Calculations on tetragonal Cs₂K₂Mg₄SbAs₃ (No. 107) ((001) in-plane biaxial strain of +0.75%) with HSE06 (remark: without LO-TO splitting) yield an ω_max(Γ) of 307 1/cm.
With HSE06, we obtain for tetragonal strontium zinc gallium silicide (SrZn₂GaSi) (No. 107) (remark: without LO-TO splitting) an ω_max(Γ) of 313 1/cm.
With PBEsol, we obtain for rhombohedral CdHgSSe (No. 160) (remark: without LO-TO splitting) an ω_max(Γ) of 273 1/cm.
With LDA, we obtain for cubic lanthanum aluminum sulfide (La₃AlS) (No. 221) (lattice fixed to that of La₃ScS) (remark: without LO-TO splitting) an ω_max(Γ) of 364 1/cm.
Calculations on orthorhombic LaTeCl (No. 62) with PBEsol (remark: without LO-TO splitting) yield an ω_max(Γ) of 200 1/cm.
Calculations on trigonal GaAl₃P₃As (No. 156) with r²SCAN (remark: without LO-TO splitting) yield an ω_max(Γ) of 460 1/cm.
With HSE06, we obtain for Ru3Sn2Si (Cmmm) (remark: without LO-TO splitting) an ω_max(Γ) of 322 1/cm.
With PET-OMAD-S (machine-learned potential), we obtain for tetragonal Zr₆Zn₂AlIn₃ intermetallic (No. 107) (lattice fixed to that of Ti₆Zn₂AlIn₃) (remark: without LO-TO splitting) an ω_max(Γ) of 356 1/cm.
Calculations on scheelite-type SrZnF₄ with PBEsol (remark: without LO-TO splitting) yield an ω_max(Γ) of 469 1/cm.
Calculations on tetragonal cadmium magnesium selenide (CdMgSe₂) (No. 123) (lattice fixed to that of CdMgS₂) with r²SCAN (remark: without LO-TO splitting) yield an ω_max(Γ) of 251 1/cm.
With r²SCAN, we obtain for orthorhombic TiHg intermetallic (No. 51) (lattice fixed to that of TiAu) (remark: without LO-TO splitting) an ω_max(Γ) of 270 1/cm.
With r2SCAN+D3(BJ), we obtain for monoclinic hafnium titanium oxide (Hf₃TiO₈) (No. 12) ((001) in-plane biaxial strain of -1.6%) (remark: without LO-TO splitting) an ω_max(Γ) of 822 1/cm.